[evGW0@r²SCAN] rhombohedral Sr2AuAs (R3m): calculated band gap Eg = 0.8 eV
[DFT-PBEsol] tetragonal Cd3SnSeTe3 (P4/mmm) (remark: without LO-TO splitting): highest phonon wavenumber at q = 0 (without LO–TO splitting) = 148 cm⁻¹